Simulation summary

Q: What does r2SCAN+rVV10 give for a gain peak (mostly the antisymmetric C-H stretch of CH3 bonded to Si) in the infrared difference spectrum (after less before, reacting groups only, field normal to the surface, 20 cm-1 line width) of the step C-H* + SiMe3(NMe2) → C-SiMe3* + HNMe2 on diamond(111), with one H on each top C atom (0.9 nm² cell) (remark: not checked against measurements; the product may have lower forms)?
A: The gain in integrated IR intensity per cell, taken as that of one line of matching height is 31 km/mol.

Task: estimate the HSE06 ΔSCF on r2SCAN+rVV10 geometries result for a Cl atom (bonded to Al of the surface) of reacted BCl3 (split into BCl2 (on Al and O) and Cl (on Al)) on bare α-Al2O3 (0001) substrate (adsorbate coverage of 0.73 per nm²) (remark: not checked against measurements; other products may be lower).
Answer: ΔEB(Cl 2p3/2) relative to B-bonded Cl in BCl3 gas -3.64 eV

Task: estimate the HSE06+D3(BJ) result for an interstitial H defect in the near-interface region of an amorphous HfO2/monolayer WSe2 stack (0.3 Å into the monolayer WSe2 from interface 1, bonded to 1 O at charge +1, bonded to 1 Hf at charge -1) (remark: one site in one model; its depth differs with its charge; this method missed its lab check).
Answer: energy separation from the monolayer WSe2 VBM up to the (+1/-1) transition level 1.35 eV, transition level below conduction band of monolayer WSe2 (+1/-1) 0.40 eV, Fermi level above the amorphous HfO2 VBM at which charge states +1 and -1 have equal formation energy 3.71 eV and (+1/-1) charge transition level below the CBM of amorphous HfO2 1.84 eV

Q: What does LAK give for Sc2Os5B4 [#55] (r2SCAN-optimized geometry with lattice parameters c < a < b)?
A: The specific Sharvin conductance, (001) plane is 0.111 ×10¹⁵ S/m², the specific Sharvin conductance, (100) plane is 0.0765 ×10¹⁵ S/m², the specific Sharvin conductance, (010) plane is 0.135 ×10¹⁵ S/m², the specific Sharvin conductance, (110) plane is 0.106 ×10¹⁵ S/m², the specific Sharvin conductance, (101) plane is 0.108 ×10¹⁵ S/m² and the specific Sharvin conductance, (011) plane is 0.115 ×10¹⁵ S/m².

Task: estimate the B2GP-PLYP-D3(BJ)//ωB97X-D3(BJ) result for the gas-phase dissociative ionization e⁻ + TiF2(NMe2) → TiF2 + NMe2⁺ + 2 e⁻ (remark: not checked against measurements; a ground state's spin is unsure; the ion is taken intact, though it has a lower isomer).
Answer: 0 K thermochemical threshold energy 12.52 eV

Q: What does r²SCAN give for a Ga atom (bonded to 5 O; 3.69 Å from the defect) at an O vacancy (charge +2; the missing O was bonded to 2 In and 1 Ga; nearest metals In at 2.1 Å, In at 2.5 Å, Ga at 2.6 Å, Ga at 3.2 Å and Zn at 3.6 Å) in reduced-density amorphous InGaZnO4 (ρ = 5.53 g cm⁻³) (remark: not checked against measurements; a learned potential made the glass; includes a lasting rearrangement of the glass; without the cell's charged background, about 0.2 eV higher per unit of positive charge; with the core hole its sign may differ)?
A: The Ga 1s XPS binding energy shift (initial-state approximation) referenced to the mean of all Ga sites in the defect-free film is -0.51 eV and the initial-state contribution to the Ga 1s binding energy shift, referenced to the same atom with no defect present is 0.06 eV.

Q: What does LAK on r2SCAN geometries give for a Ga atom (bonded to 4 O; 3.43 Å from the defect) at an O vacancy holding two H (charge 0; as two H on metals; the missing O was bonded to 3 Ga; nearest metals Ga at 1.6 Å, Ga at 2.0 Å, Ga at 2.1 Å, Ga at 3.5 Å and Ga at 3.5 Å) in a-GaZnO (Ga:Zn = 5:1) (remark: such values missed their lab check; a learned potential made the glass)?
A: The nuclear quadrupole coupling constant C_Q of ⁷¹Ga is -21.8 MHz.

Q: What does r2SCAN+rVV10 give for W/1H-MoS2 free-standing monolayer with one S2 double vacancy, both S atoms of a column removed (one W atom) (transition state for permeation through the layer)?
A: The sheet distortion energy (E_dist) is 4.12 eV.

Q: What does rev-vdW-DF2 give for cyclo[C(CHCH)CCCHCHCH]_ad + O_ad → cyclo[C(CHC)CCCHCHCH]_ad + OH_ad on the (321) surface of Mo?
A: The C-H bond length in the transition state (breaking bond) is 1.52 angstrom, the H-O bond length in the transition state (forming bond) is 1.25 angstrom, the abs(ν_imag) at the TS, rigid slab is 1458 1/cm, the total net Bader charge of the adsorbed species in the TS geometry is -3.24 e and the ZPVE correction to the forward barrier height is -0.11 eV.

Task: estimate the optB88-vdW//rev-vdW-DF2 result for CHC/TiN(100), N/Ti-terminated surface (in-plane cell area 1.07 nm²) (remark: not checked against measurements).
Answer: average formation energy per adsorbate with respect to CH4 and H2 gases, 0.9 adsorbates/nm² 3.88 eV and average formation energy per adsorbate with respect to CH4 and H2 gases, 3.7 adsorbates/nm² 4.00 eV

Q: What does HISS give for missing In atom with 3 H atoms added, near the boundary of amorphous Al2O3 on amorphous In3GaZn2O8 (d_int = 2.3 Å (in a-In3GaZn2O8, from interface #1)) (remark: one site in one model; the defect moves or rebonds away from this site; not checked against measurements)?
A: The E_reaction (passivation, H2 reservoir) at EF = E_midgap of amorphous In3GaZn2O8, negative for exothermic is -6.85 eV.

Task: estimate the r²SCAN result for an O atom (bonded to 2 In and 2 Zn; 4.00 Å from the defect) at interstitial H (charge -1; as H on metal; nearest metals Zn at 1.6 Å, In at 2.1 Å, In at 2.3 Å, Zn at 2.6 Å and Zn at 3.1 Å) in amorphous In-Zn oxide (In:Zn = 1:1) (remark: such values missed their lab check; a learned potential made the glass; usually not the lowest form at this charge; includes a lasting rearrangement of the glass; the sign means little, as η is near 1).
Answer: oxygen-17 quadrupolar coupling C_Q 1.35 MHz and electric field gradient asymmetry parameter 0.95

Task: estimate the rev-vdW-DF2//r2SCAN+rVV10 result for the reaction O-[C3H9Si]* + Hf(MeCp)2Me2 → O-Hf(MeCp)2Me* + [C3H9Si]Me (Hf(MeCp)2Me2 = dimethylbis(methylcyclopentadienyl)hafnium) at a full inhibitor layer of (dimethylamino)trimethylsilane (bound by SiMe3(NMe2) + H* → SiC3H9* + C2H7N; 2.5 per nm²), less one molecule per cell, on amorphous HfO2 with 6.7 OH per nm² (1.19 nm² cell) (remark: not checked against measurements; one patch of a glass that a learned potential made).
Answer: ΔE_rxn (separated reactants → adsorbed products) 0.31 eV and ΔE, separated reactants → separated products -1.02 eV

Q: What does B2GP-PLYP-D3(BJ)//ωB97X-D3(BJ) give for the gas-phase dissociative ionization e⁻ + AsOBr → AsO⁺ + Br + 2 e⁻ (remark: not checked against measurements)?
A: The 0 K thermochemical threshold energy is 11.08 eV.

Q: What does B2GP-PLYP-D3(BJ)//ωB97X-D3(BJ) give for the gas-phase dissociative electron attachment e⁻ + tBuNHNH2 → (CH3)3CNNH2 + H⁻ (parent molecule: tert-butylhydrazine) (remark: not checked against measurements)?
A: The 0 K thermochemical threshold energy is 2.79 eV.

Task: estimate the PBE0-D3(BJ)//ωB97X-D3(BJ) result for gaseous SiHI2 (name: diiodosilyl radical) (remark: not checked against measurements).
Answer: vertical IE 8.20 eV, vertical electron affinity (VEA) 1.80 eV, EA_ad 2.67 eV and anion VDE 3.16 eV

Task: estimate the RPBE//rev-vdW-DF2 result for CH3CCHCCH3* → CH3CCHCCH2* + H* on Al/Ni-terminated NiAl(110) (remark: not checked against measurements).
Answer: reaction energy for separately adsorbed reactants and products -0.01 eV

Task: estimate the HSE06-D3(BJ)//r2SCAN+rVV10 result for the reaction N-H* + Ru(EtCp)2 → N-Ru(EtCp)* + EtCpH (Ru(EtCp)2 = bis(ethylcyclopentadienyl)ruthenium) at a full inhibitor layer of benzoic acid (bound by PhCOOH + NH2* → C7H5O2* + NH3; 4.3 per nm²), less one molecule per cell, on amorphous Si3N4 surface with 4.3 NH2 nm⁻² and 4.3 NH nm⁻² (A = 1.16 nm² per cell) (remark: not checked against measurements; from a constrained structure, not a true saddle; its edge-sharing tetrahedra may be unusually reactive; one patch of a glass that a learned potential made; the slab has a lower form).
Answer: transition-state energy relative to the separated reactants 4.89 eV, transition-state energy relative to the adsorbed state 5.73 eV and ΔE‡ shift of the TS level by the inhibitor (inhibited − uninhibited, best site on each) 3.22 eV

Q: What does r2SCAN+rVV10 give for free-standing defect-free H-phase WSe2 monolayer with one Ir adatom, at 2% biaxial tensile strain (remark: not checked against measurements; may not be converged)?
A: The activation energy for penetration of the sheet from its lowest-energy site is 1.35 eV.

Q: What does r2SCAN ΔSCF on r2SCAN+rVV10 geometries give for an O atom (bonded to H and C, and to Co of the surface) of intact adsorbed iPrOH on bare Co(0001) (coverage 1.19 per nm²) (remark: not checked against measurements; the hole is probably overscreened in this small cell)?
A: The core-level O 1s binding-energy shift (relative to O bonded to H and C in gaseous iPrOH, after adding the adsorbate-free surface's work function) is -0.93 eV and the final-state (screening) part of the O 1s shift (relative to O bonded to H and C in gaseous iPrOH, after adding the adsorbate-free surface's work function) is -3.21 eV.

Q: What does r2SCAN+rVV10 give for the etch step (*O)3Si(CH3) + H2O(g) → (*O)3Si(OH) + CH4(g) (H2O replacing CH3) on a-SiO2 (4.1 Si-CH3/nm²) (reaction site: Si, initial bonds to O: 1.61, 1.64 and 1.66 Å, to C: 1.84 Å, bond broken: 1.84 Å, cell area: 1.45 nm²) (remark: one patch of a glass that a learned potential made; one site of one small amorphous model)?
A: The E_HOMO − E_vac of the slab before reaction is -7.25 eV, the E_LUMO (slab, before reaction, vs. vacuum) is -1.11 eV and the change in outward dipole moment per cell from the initial surface to the transition state is 0.20 e Å.

Task: estimate the r2SCAN+rVV10 result for a single Cu adatom on Cu(111) under 3% of biaxial tension (remark: this method missed its lab check on metal adatoms).
Answer: ΔE_ads from the free atom (negative = exothermic) -3.146 eV

Q: What does r2SCAN+rVV10//rev-vdW-DF2 give for atomic O adsorbed on Ru(0001) precovered with 0.6 cymene per nm² (1.59 nm² cell, cymene: p-cymene) (remark: the same calculation in rev-vdW-DF2 missed its lab check on clean surfaces)?
A: The formation energy w.r.t. H2O(g) + H2(g) is -0.79 eV.

Q: What does HSE06 on r2SCAN+rVV10 geometries give for the SnS-type GeS monolayer (under +2% biaxial strain, relaxed from a polar initial structure) (remark: not checked against measurements)?
A: The in-plane polarization P_2D is 533 pC/m and the effective charge per metal atom averaged over the polar displacement is 3.8 e.